Simulation summary

We ran optB88-vdW on Rb2KInI2Br2 (P2/m) (remark: doubtful) and found that its conduction-band effective mass is 0.52 m_0.

We ran DFT-PBEsol on FeAsSiO (No. 99) (remark: not the ground state) and found that its formation energy per atom is -0.2 eV atom⁻¹.